Calculations on tetraindium tritelluride (Pnnm, #58) with r²SCAN+rVV10 yield a Debye velocity v_D of 1.84 km s⁻¹, a max. P-wave velocity V_P over all directions of 3.41 km s⁻¹, a lowest elastic wave velocity along any direction of 1.15 km s⁻¹, a polycrystalline acoustic impedance of 18.4 MRayl and a minimum lattice thermal conductivity at 300 K (Cahill model) of 0.34 W/m·K.